First-principles data

Compound  Symmetry  System  Theory  Density of states within about 0.4 eV of the Fermi level [states/eV per atom]
Ti6NiPt  Pm-3, No. 200  (1,1) superlattice  TPSS  1.282